Calculated properties

MACE-MPA-0 (machine-learned potential) gives HgF2 [Fm-3m] (-2.4% uniaxial strain along [111], other dimensions held) an elastic strain energy of 3.007 meV per atom and a uniaxial normal stress (compression negative) of -2.734 GPa.
DFT (LDA) gives Al₂PAs [P3m1] ((0001) in-plane biaxial strain of +3.6%, no out-of-plane cell relaxation) an elastic strain energy of 32.06 meV per atom and an average in-plane stress (tensile positive) of 6.277 GPa.
PBE+SOC predicts that LiI [P6₃mc] (shear strain of +3% between the [112̄0] and [0001] directions) has an elastic strain energy of 0.351 meV per atom and a τ of 0.111 GPa.
DFT-r2SCAN predicts that alpha-GeTe (biaxially strained by -1% in the (0001) plane) has an elastic strain energy of 1.673 meV per atom and an average in-plane stress (tensile positive) of -0.937 GPa.
SevenNet-0 (machine-learned potential) predicts that AlBaGeH [P3m1] (-1.6% [0001] uniaxial strain) has an elastic strain energy of 0.591 meV per atom and a uniaxial normal stress (compression negative) of -0.542 GPa.
DFT (LDA) predicts that frankdicksonite (BaF₂) (uniaxial [110] strain of +3%, laterally clamped) has an elastic strain energy of 4.721 meV per atom and a uniaxial normal stress (compression negative) of 3.090 GPa.
PBE+D4 predicts that beta-Li₃N (-3% [11̄00] uniaxial strain) has an elastic strain energy of 3.262 meV per atom and a uniaxial normal stress (compression negative) of -4.274 GPa.
PBE+D3(BJ) predicts that orthorhombic SiS₂ [Ibam] ((100) in-plane biaxial strain of +2.4%, no out-of-plane cell relaxation) has an elastic strain energy of 5.625 meV per atom and an average in-plane stress (tensile positive) of 1.735 GPa.